| compound | space group | method | remark | ΔEf [eV per atom] |
|---|---|---|---|---|
| In6NbSbTe4 | #12 | WC | doubtful: it includes the strain energy of another functional's geometry | 0.02 |